ωB97M-V/SMD//B3LYP-D4 gives the breaking of the Ga-N bond in a cluster model of GaN, GaCl₂(H₂O)-NHGa(OH)₂(H₂O), on reaction with F⁻ in the aqueous phase (with 3 extra explicit water molecules and 1 M etchant, route where the new group first attaches to the metal) (remark: this method missed its lab check; the change with temperature is unreliable; the metal has fewer neighbors than in many solids, so may react far more easily than its film; the metal may hold too few waters; ωB97M-V's barriers on metals are below measured ones; forms with a further bridge, which can be much lower, were left out) a Gibbs energy barrier at 80 °C (largest rise from the reactants or any minimum reached first) of 57.7 kJ/mol and a log10 of the Eyring rate per bond in s⁻¹ (80 °C, 1 mol/L of etchant) of 4.3.
ωB97M-V/SMD//B3LYP-D4 predicts that the aqueous oxidation of the Si-Si bond of SiH2-SiH2 in the ring SiH2(SiH2)5 (a cluster model of amorphous silicon) by H2O2 (multistep oxidation in 1 M etchant with 3 extra explicit solvent waters) (remark: this method missed its lab check; the change with temperature is unreliable) has a Gibbs energy barrier at 80 °C (largest rise from the reactants or any minimum reached first) of 138.9 kJ/mol and a log10 of the Eyring rate per bond in s⁻¹ (80 °C, 1 mol/L of etchant) of -7.7.
ωB97M-V/SMD//B3LYP-D4 predicts that the aqueous cleavage of the Zr-O bond of Zr(OH)3-OZr(OH)3 (a cluster model of ZrO2) by HF (6 further explicit waters, etchant at 1 mol/L, a path on which the metal first binds the new group) (remark: this method missed its lab check; the change with temperature is unreliable; the vibrations don't confirm a saddle; the metal has fewer neighbors than in many solids, so may react far more easily than its film; the metal may hold too few waters; ωB97M-V's barriers on metals are below measured ones; forms with a further bridge, which can be much lower, were left out) has a Gibbs energy barrier at 80 °C (largest rise from the reactants or any minimum reached first) of 47.5 kJ/mol and a log10 of the Eyring rate per bond in s⁻¹ (80 °C, 1 mol/L of etchant) of 5.8.
ωB97M-V/SMD//B3LYP-D4 predicts that the aqueous Ga(OH)₂(H₂O)-PH₂ + HF reaction (Ga–P cleavage, GaP cluster model) (direct reaction in 1 M etchant without forming an adduct, 3 extra explicit solvent waters) (remark: this method missed its lab check; the change with temperature is unreliable; the metal has fewer neighbors than in many solids, so may react far more easily than its film; the metal may hold too few waters; ωB97M-V's barriers on metals are below measured ones) has a Gibbs energy barrier at 80 °C (largest rise from the reactants or any minimum reached first, even off the path) of 75.3 kJ/mol and a log10 of the Eyring rate per bond in s⁻¹ (80 °C, 1 mol/L of etchant) of 1.7.
ωB97M-V/SMD//B3LYP-D4 gives the breaking of the Si-N bond in a cluster model of SiCN, SiF₃-N(CH₃)SiH₃, on reaction with F⁻ in the aqueous phase (associative pathway, 3 additional explicit waters, etchant concentration 1 mol/L) (remark: this method missed its lab check; the change with temperature is unreliable; ωB97M-V's Si-N barriers are far below those from measured etch rates) a Gibbs energy barrier at 80 °C (largest rise from the reactants or any minimum reached first) of 44.7 kJ/mol and a log10 of the Eyring rate per bond in s⁻¹ (80 °C, 1 mol/L of etchant) of 6.3.
ωB97M-V/SMD//B3LYP-D4 gives the aqueous SiF₃-OSiH₃ + HF₂⁻ reaction (Si–O cleavage, SiO₂ cluster model) (1 explicit waters beyond the reactants, c(etchant) = 1 mol/L, associative) (remark: this method missed its lab check; the change with temperature is unreliable; with so few waters the barrier may be far off) a Gibbs energy barrier at 80 °C (largest rise from the reactants or any minimum reached first) of 36.4 kJ/mol and a log10 of the Eyring rate per bond in s⁻¹ (80 °C, 1 mol/L of etchant) of 7.5.
ωB97M-V/SMD//B3LYP-D4 predicts that the aqueous oxidation of the Si-Si bond of SiF3-SiH2PH2 (a cluster model of phosphorus-doped silicon) by peracetic acid (multistep oxidation in 1 M etchant with 3 extra explicit solvent waters) (remark: this method missed its lab check; the change with temperature is unreliable) has a Gibbs energy barrier at 80 °C (largest rise from the reactants or any minimum reached first) of 63.9 kJ/mol and a log10 of the Eyring rate per bond in s⁻¹ (80 °C, 1 mol/L of etchant) of 3.4.
ωB97M-V/SMD//B3LYP-D4 predicts that the rupture of the Si–N linkage upon H₂PO₄⁻ attack on SiH(OH)₂–NHSiH₃ (a molecular model of silicon nitride) in aqueous media (associative pathway, 3 additional explicit waters, etchant concentration 1 mol/L) (remark: this method missed its lab check; the change with temperature is unreliable; ωB97M-V's Si-N barriers are far below those from measured etch rates) has a Gibbs energy barrier at 80 °C (largest rise from the reactants or any minimum reached first) of 69.5 kJ/mol, a log10 of the Eyring rate per bond in s⁻¹ (80 °C, 1 mol/L of etchant) of 2.6, a Gibbs energy barrier at 160 °C (largest rise from the reactants or any minimum reached first) of 86.4 kJ/mol and a log10 of the Eyring rate per bond in s⁻¹ (160 °C, 1 mol/L of etchant) of 2.5.